Computed values

r2SCAN gives W on Hf's site next to a vacancy of O in monoclinic HfO2 (space group P21/c) an E_b ((W_{Hf}-V_{O})^{2-} from W_{Hf}^{1-} + V_{O}^{1-}, isolated defects minus complex) of 1.71 eV.